Computed values

r2SCANh predicts that CrO2 (C2/m) has a computed E_g of 0.00 eV.
r2SCAN+U predicts that LiMg2FeO4 (I4/mmm) has a magnetic moment of 0.00 μB/atom.
DFT-HSE06 gives Li2SrP4O12 (C2) an atomic volume of 14.3 Å³ per atom.
DFT-r2SCAN predicts that Ti5Be2B4 (Cmmm) has a magnetic moment of 0.00 μB/atom.